Simulation summary

SrCaS4 (P2/c)
functional: SevenNet-0 (machine-learned potential)
Hill shear modulus: 8.90 GPa
Young's modulus (Voigt–Reuss–Hill average): 24.69 GPa
Poisson's ratio ν_H in the Hill approximation: 0.387
isotropic aggregate V_P: 4.156 km/s
transverse elastic wave velocity in the polycrystal: 1.785 km/s
Debye temperature from elastic constants: 204.4 K